{"compound": "hexagonal Rh3 Sn2 Y1", "space_group": "P6mm", "system": "Rh_Sn^0, simulation box of 36 atoms", "method": "r²SCAN+D3(BJ)", "DOS within ~0.4 eV of EF [states/eV per atom]": 0.496}
{"compound": "rhombohedral Co1 Fe4 Ge2", "space_group": "R-3m", "system": "Ge_Fe^0 (next to 1 Co, 9 Fe and 4 Ge), simulation box of 28 atoms", "method": "HSEsol", "remark": "doubtful: the cells may be in different spin or electronic states, so their differences needn't come from the stated change", "DOS within ~0.4 eV of EF [states/eV per atom]": 0.307, "spin polarization around the Fermi energy [%]": -31.24, "total magnetization of the cell [Bohr magnetons]": 45.81}
{"compound": "orthorhombic Si3 Y5", "space_group": "Fmmm", "system": "Ge_Si (10-fold site), 1/12 substitution", "method": "HSE06", "DOS within ~0.4 eV of EF [states/eV per atom]": 0.783}
{"compound": "orthorhombic B1 Ni3", "space_group": "Cmcm", "system": "Co_Ni (14-fold site), 1/18 substitution", "method": "PBEsol", "DOS within ~0.4 eV of EF [states/eV per atom]": 0.910, "spin polarization around the Fermi energy [%]": -7.52, "total magnetization of the cell [Bohr magnetons]": 0.948, "maximum site-projected spin moment [Bohr magnetons]": 0.847}
{"compound": "delta-AuSn", "space_group": "P63/mmc", "system": "Be substituting for Au, 1 in 16", "method": "HSE06", "DOS within ~0.4 eV of EF [states/eV per atom]": 0.300}
{"compound": "hexagonal Ti5Si3", "system": "Na_Ti (15-fold site), 1/20 substitution", "method": "HSE06", "DOS within ~0.4 eV of EF [states/eV per atom]": 0.410}
{"compound": "orthorhombic Ge1 Ni1 Zr1", "space_group": "Pnma", "method": "HSE06", "DOS within ~0.4 eV of EF [states/eV per atom]": 0.236}
{"compound": "monoclinic C1 N1 Se2 Y4", "space_group": "P2/m", "system": "B_N, 1/4 substitution", "method": "PBEsol", "DOS within ~0.4 eV of EF [states/eV per atom]": 0.199}